Formula	Symmetry	System	Method	Remark	Surface formation energy [J m⁻²]
InAlF4	Cc	(111) surface	r2SCAN	-	0.40
SiN	Pbca	(430) surface plane	r2SCAN	-	2.22
BaIrO3	C2/c	(110) surface	r2SCAN	-	0.84
Bi4In2S9	P-3c1	(01-11) surface plane	r2SCAN+rVV10	perhaps lowered by a distortion	0.41
YPt12Zn3	Im-3m	(211) surface	r2SCAN	-	1.77
KAg2VS4	I-42m	(101) surface plane	r2SCAN	-	0.26
Mo3Pd25In4	Pm-3m	(100) surface plane	r2SCAN	-	1.68
W2O3	R-3c	(10-14) surface plane	r2SCAN+U	-	1.83
K2HgB3CN2	C2	(001) surface	r2SCAN+rVV10	-	0.32
Zr2GaSi3	Pmma	(101) surface	r2SCAN	-	1.62
MgZnBeTe3	Cc	(110) surface plane	r2SCAN+rVV10	-	0.42
Sc2Zr2N3	C2/m	(001) surface plane	r2SCAN	-	2.08
CaGdPt2	P4/mmm	(102) surface plane	r2SCAN	-	0.99
Al2O	P-3m1	(10-10) surface	r2SCAN+rVV10	-	1.24
Ba3SbBO3	P63/mmc	(11-24) surface plane	r2SCAN	-	0.67
NaSr6O6F	P1	(1-11) surface	PBEsol	-	0.70